Computed values

At the RPBE on rescaled r2SCAN geometries level, Ar bound to the Ta vacancy in TaN (tantalum(III) nitride) in P-62m (lowest-energy Ta site, Ar coordinated by 3 N and 1 Ta) (remark: not checked against measurements; the small cell strains the interstitial, raising its energy; includes the vacancy's move to another kind of site) shows a vacancy trapping energy of interstitial argon neglecting zero-point energy (positive when trapping is favorable) of 6.85 eV and an energy released when the vacancy captures an interstitial Ar atom (positive if exothermic, with r²SCAN zero-point correction) of 6.87 eV.